Computed values

the Al(CH3CH(CH2)CH3)2(acac) adsorbate on the (Al,Sc)-terminated Al3Sc(111) slab (acac: acetylacetonate) was studied in rev-vdW-DF2, where its longest aluminum-oxygen bond length in the adsorbate equals 1.88 Å and its longest carbon-oxygen bond length in the adsorbate equals 1.45 Å.